SiO2(101) (α-cristobalite, 4.9 single silanols/nm²), band of the skeletal bend at CH bonded to two C and Hf (the higher in wavenumber of 2 such; 2 modes per cell) at the reacting site after the step O-H* + Hf(MeCp)2Me(OMe) → O-Hf(MeCp)2(OMe)* + CH4, lateral cell size 1.6 nm²
functional: r2SCAN+rVV10
remark: the product may have lower forms
share of the named motion in the band: 42 %

clean p(2×2)-reconstructed Si(100) surface with asymmetric dimers, band of the skeletal bend at CH2 bonded to C and N (one mode per cell) at the reacting site after the step Hf(NEtMe)4 → Hf(NEtMe)3* + NEtMe*, lateral cell size 1.2 nm²
functional: r2SCAN+rVV10
remark: the product may have lower forms
share of the named motion in the band: 20 %